Calculated properties

Formula  Case  Functional  Remark  Change in adsorption energy relative to the clean surface (positive = weaker binding) [eV]
CH₃O on Ru(0001) precovered with 1.3 ethylbenzene molecules per nm²  1.59 nm² cell, PhEt: ethylbenzene  optB88-vdW//rev-vdW-DF2  the same calculation in rev-vdW-DF2 missed its lab check on clean surfaces; the clean surface's cell may differ in width  0.14
CH3CH2I adsorbed on Ir(111) precovered with 1.9 hfac per nm²  1.61 nm² cell, hfac: hexafluoroacetylacetonate  RPBE//rev-vdW-DF2  the same calculation in rev-vdW-DF2 missed its lab check on clean surfaces; the clean surface's cell may differ in width  0.68
Rh(acac)(CO)2 adsorbed on Rh(111) precovered with 10.2 O per nm²  1.57 nm² cell, acac: acetylacetonate  optB88-vdW//rev-vdW-DF2  the same calculation in rev-vdW-DF2 missed its lab check on clean surfaces; it binds differently on the clean surface  1.87
H₂* on Cl-precovered Mo(110), 5.3 Cl nm⁻²  1.12 nm² of surface per periodic cell  rev-vdW-DF2  this method missed its lab check on clean surfaces; it may split as it lands  0.26